Within r2SCAN+rVV10, an unsupported (111) nanosheet comprising 8 cationic layers of m-ZrO<sub>2</sub> (P21/c) (4 × (O → 2 F) per face per cell, cell area 49 Å²) (remark: not checked against measurements) is found to have a mean bond length of F bound to 3 cations (inside the film) of 2.29 Å and a mean Bader charge of F bound to 3 cations (inside the film) of -0.80 e.